Simulation summary

r²SCAN+SOC run on Ag4Cu3Al (space group R3m), Au substituting for Ag (site 1 of 4), 1 in 16 (remark: doubtful: it includes the strain energy of another functional's geometry) finished: ΔE_sub = -0.33 eV
DFT-HSE06 run on Mo₂Ga₂C (space group P6₃/mmc), Si_{Ga}, 1 in 16 (remark: doubtful) finished: ΔE_sub = 0.01 eV
DFT-r2SCAN run on Zr₂TiPd₂Ni₂As₄ (space group Pm) finished: a-axis lattice constant = 6.460 Å, unit cell dimension b = 3.837 Å, c-axis lattice parameter = 7.375 Å, volumetric mass density = 7.815 g/cc, mean NN distance = 2.480 Å, β (conventional cell) = 90.77 °
DFT-PBEsol run on TiCuAgF8 (space group P3m1) finished: magnetic moment = 0.01 Bohr magnetons per atom
DFT-HSE06 run on perovskite YGaO3 (space group Pnma), Se substituting for O (4-fold site), 1 in 24 finished: a-axis lattice constant = 5.532 Å, unit cell dimension b = 7.769 Å, c-axis lattice parameter = 5.326 Å, mean distance between the dopant and its 4 nearest neighbours = 2.478 Å, ΔV/V (per-atom volumes) = 4.612 %
DFT (LDA) run on lithium hexahydridoplatinate(IV) (space group Fm3̄m), Fe_{Pt}, 1 in 8 finished: net spin magnetisation per cell = 2 μ_B, largest local spin magnetic moment μ_spin = 1.955 μ_B
DFT-HSE06 run on RbCdInI₆ (space group P312) finished: average electron effective mass = 0.59 m0
DFT-PBEsol run on Pb₂CdSSe₂ (space group I4mm), Pbᵢ⁰, 30-atom cell finished: electronic DOS in a window of about ±0.4 eV centered on the Fermi energy = 0.198 states/eV per atom
DFT-r2SCAN run on LaIr (space group P6₃/mmc), Y_{La}, 1 in 16 finished: electronic DOS in a window of about ±0.4 eV centered on the Fermi energy = 0.427 states/eV per atom
DFT-HSE06 run on PtCoCu₂ (space group I4̄m2) finished: calculated bandgap energy = 0.00 eV
SevenNet-l3i5 (machine-learned potential) run on Ti₆C₅F (space group C2/m), N_{C} (site 2 of 3), 1 in 20 finished: ΔE_sub = -1.89 eV
DFT-PBEsol run on (010) Ag₂In surface (space group Pnma), 8.4 Å film finished: γ_surf = 0.92 J m-2
DFT-HSE06 run on Y₅CN₄ (space group R3̄m), v_{Y}⁰ (site 1 of 3), 30-atom cell, from the pure elements (remark: doubtful: it includes the strain energy of another functional's geometry) finished: energy of formation = 10.07 eV
DFT-HSE06 run on (001) Y₂SnTe₄ surface (space group C2/m), 6.8 Å film finished: calculated bandgap energy = 0.00 eV
DFT-r2SCAN run on HfNi₂Si₂ (space group I4/mmm), Pb_{Ni}, 10% Pb finished: electronic DOS in a window of about ±0.4 eV centered on the Fermi energy = 0.388 states/eV per atom
SOGGA run on Co₅Ge (space group Cmmm), Oᵢ⁰, 36-atom cell finished: electronic DOS in a window of about ±0.4 eV centered on the Fermi energy = 1.189 states/eV per atom, spin polarization near the Fermi level = -52.70 %, net spin magnetisation per cell = 39.85 μ_B, largest local spin magnetic moment μ_spin = 1.658 μ_B
DFT-r2SCAN run on Fe2Al3Si (space group Fd-3m), Sb substituting for Fe, 1 in 8 (remark: doubtful) finished: ΔE_sub = 3.86 eV
PET-OMat-S (machine-learned potential) run on CoNiCu (space group P4/nmm) finished: formation energy from the elements = 0.01 eV per atom
DFT-PBEsol run on WMoRu₅Co (space group Amm2), Ga_{Co}, 1 in 4 finished: electronic DOS in a window of about ±0.4 eV centered on the Fermi energy = 0.828 states/eV per atom
DFT (LDA) run on (112̄0) calcium zinc oxysulfide surface (space group P6₃mc), 7.5 Å film (remark: doubtful: it includes the strain energy of another functional's geometry) finished: γ_surf = 0.90 J m-2
N12 run on Sc₈ZnCuSe₂S₄ (space group C2/m) (remark: doubtful: it includes the strain energy of another functional's geometry) finished: formation energy from the elements = -1.25 eV per atom
DFT (LDA) run on (001) BaIn₂Ir₄Sn₄ surface (space group I4̄2m), 9.6 Å film (remark: doubtful: it includes the strain energy of another functional's geometry) finished: γ_surf = 1.61 J m-2
DFT-PBEsol run on Cd₅HgS₄Se₂ (space group P3m1) finished: calculated largest gap near E_F = 0.316 eV, calculated highest occupied to lowest unoccupied eigenvalue gap = 0.316 eV
DFT-HSE06 run on (010) Y₅ZrSb₆ surface (space group C2/m), 6.4 Å film finished: electron work function = 3.50 eV
DFT-PBEsol run on (101̄0) BaLa₂Se₃ surface (space group P3̄m1), 11.3 Å film finished: electron work function = 3.33 eV
DFT-PBEsol run on Ru2IrRhCo5Pt (space group Cm) finished: magnetic moment = 0.72 Bohr magnetons per atom
rMS-RPBEl run on (100) MgHf₂Ni₂ surface (space group P4/mbm), 10.8 Å film finished: electronic DOS in a window of about ±0.2 eV centered on the Fermi energy = 0.798 states/eV per atom
DFT-HSE06 run on (101) Y₅Au₄Al surface (space group P4/mmm), 10.5 Å film finished: calculated bandgap energy = 0.00 eV
r²SCAN+D3(BJ)-ATM+SOC run on LaCuAl₃ (space group Fmm2) finished: calculated bandgap energy = 0.00 eV
rSCAN run on KAgSiF₆ (space group P312), Oᵢ⁰, 27-atom cell finished: net spin magnetisation per cell = 2 μ_B, largest local spin magnetic moment μ_spin = 0.951 μ_B
r²SCAN+SOC run on Ni2B (space group I4/mcm) finished: electronic DOS in a window of about ±0.4 eV centered on the Fermi energy = 0.626 states/eV per atom
DFT (LDA) run on SO3 (space group P21/c) finished: calculated largest gap near E_F = 5.318 eV, calculated highest occupied to lowest unoccupied eigenvalue gap = 5.318 eV